Computed values

monoclinic ordered AlSe0.75S0.25 (Cm), at the lattice parameters of Ga4Se3S
functional: r2SCAN+D3(BJ)
remark: doubtful
conduction-band effective mass: 0.44 m_0

orthorhombic CTi2O6 (C222)
functional: PBE
remark: doubtful
conduction-band effective mass: 1.60 m_0

orthorhombic ordered Sn2.25Si0.75O4 (C222), biaxial ε_∥ = +3%, (001) plane
functional: r2SCAN
remark: doubtful
conduction-band effective mass: 0.57 m_0

monoclinic ordered Ge0.5Si0.5O2 (P2_1), +1.6% biaxial strain parallel to (001), zero out-of-plane strain
functional: PBEsol
conduction-band effective mass: 0.58 m_0

monoclinic Sc3InAl2N6 (scandium indium aluminum nitride) (C2), uniaxial strain ε = -3% along [001]
functional: r2SCAN+rVV10
conduction-band effective mass: 0.48 m_0

monoclinic GaScO3 (gallium scandium oxide) (Cm)
functional: PBEsol
conduction-band effective mass: 0.41 m_0

monoclinic NaMg4LaSb4 (sodium magnesium lanthanum antimonide) (P2/m), at the lattice parameters of NaMg4LaBi4
functional: PBEsol+D3(BJ)
conduction-band effective mass: 0.33 m_0

monoclinic Ga2GeSiO7 (Cm)
functional: PBEsol
conduction-band effective mass: 0.32 m_0

HfWO5 (Pm), +1.2% shear strain between [010] and [001]
functional: mBJ
conduction-band effective mass: 0.92 m_0

CdZnCl2Br2 (Cm), +3% biaxial strain in the (100) plane, other dimensions held
functional: LDA
conduction-band effective mass: 0.31 m_0

trigonal CaZn2P2 (calcium zinc phosphide) (P-3m1)
functional: PBE+D3
conduction-band effective mass: 0.33 m_0

hexagonal Be2GaN2Cl (P-6m2), at the lattice parameters of Be2LuN2Cl
functional: PBE
conduction-band effective mass: 0.24 m_0